Ca2Au2Pb [P4/mbm], Bi substituting for Pb, 1 in 6 by revPBE+D3(BJ) => density of states within about 0.4 eV of the Fermi energy 0.429 states/eV per atom
lanthanum monoxide (LaO) [F-43m] by DFT-PBE (remark: doubtful) => density of states within about 0.4 eV of the Fermi energy 1.300 states/eV per atom
Ag5Pb2O6 [P-31m] by r2SCAN+D3(BJ) => density of states within about 0.4 eV of the Fermi energy 0.096 states/eV per atom
Nb2ZrCN2 [I4/mmm] by DFT-PBE => density of states within about 0.4 eV of the Fermi energy 0.391 states/eV per atom
MAX-phase AlTi2N, neutral nitrogen antisite on the aluminum site, 32-atom cell by DFT (LDA) => density of states within about 0.4 eV of the Fermi energy 0.500 states/eV per atom
hafnium disilicide (HfSi2) [Fddd] by DFT-PBE => density of states within about 0.4 eV of the Fermi energy 0.315 states/eV per atom
intermetallic Ti2Pd3 [Cmcm], silver replacing palladium (next to 4 Pd and 8 Ti), 8.33% Ag by DFT (r2SCAN) => density of states within about 0.4 eV of the Fermi energy 0.774 states/eV per atom
Ru3Cu4Al3 [Pm], Pd substituting for Cu (next to 2 Al, 5 Cu and 5 Ru), 12.5% Pd by DFT (r2SCAN) => density of states within about 0.4 eV of the Fermi energy 0.557 states/eV per atom
TaSi4C5 [P3m1], N substituting for C (site 3 of 5), 1 in 20 by DFT (r2SCAN) => density of states within about 0.4 eV of the Fermi energy 0.184 states/eV per atom
intermetallic Co3Cu2 [P-3m1] by DFT (LDA) => density of states within about 0.4 eV of the Fermi energy 0.828 states/eV per atom, degree of spin polarisation around EF -30.24 %, maximum local spin moment 1.555 Bohr magnetons
gold (Au) [Fm-3m], substitutional indium, 12.5% In by DFT (LDA) (remark: doubtful: the k-mesh, or the interpolation on it, may be too coarse) => density of states within about 0.4 eV of the Fermi energy 0.297 states/eV per atom
tantalum monocarbide (TaC) [P63mc], neutral interstitial carbon, 36-atom cell by DFT-PBEsol => density of states within about 0.4 eV of the Fermi energy 0.378 states/eV per atom
Ge7C [P3m1] by GFN1-xTB (tight binding) => density of states within about 0.4 eV of the Fermi energy 0.136 states/eV per atom
intermetallic Ag2CuAl9 [P4/mmm] by revPBE (remark: doubtful) => density of states within about 0.4 eV of the Fermi energy 0.379 states/eV per atom
Ag3In3Sn2 [P3m1], Zn substituting for In (next to 9 In and 3 Sn), 1 in 12 by DFT-PBE => density of states within about 0.4 eV of the Fermi energy 0.390 states/eV per atom
2H-niobium(IV) selenide [P63/mmc], neutral oxygen interstitial, 24-atom cell by GFN1-xTB (tight binding) (remark: doubtful: it relaxed to a cell whose proportions differ from the given one's by over 8%) => density of states within about 0.4 eV of the Fermi energy 0.773 states/eV per atom